Calculated properties

Within r2SCAN on r2SCAN+rVV10 geometries, the adsorbed product of the step N-H* + SiH2(NEt2)2 → N-SiH2(NEt2)* + HNEt2 on (0001)-oriented β-Si₃N₄ with surface concentrations of 6.0 × 10¹⁴ NH₂/cm² and 6.0 × 10¹⁴ NH/cm² (adsorption density 0.67 nm⁻²) (remark: the product may have lower forms) is found to have an adsorbate-induced VL shift vs. the surface before adsorption of 0.12 eV.